Mg2FeReO6 (R3); r2SCAN linear response, Monte Carlo; Curie temperature by linear response 659 K
monoclinic Pd5Te4 (#5); r2SCAN+rVV10; volume 22.8 Å³ per atom